| Formula | Symmetry | Theory | Shear modulus μ [GPa] | Tensile modulus [GPa] | Poisson's ratio (μ) | Volumetric mass density [g/cm^3] | Bulk modulus of elasticity [GPa] | Elastic anisotropy (universal index) |
|---|---|---|---|---|---|---|---|---|
| intermetallic SrCa14La | P4/mmm, no. 123 | DFT-r2SCAN | 8.9 | 22.8 | 0.29 | 1.87 | 17.7 | 3.8 |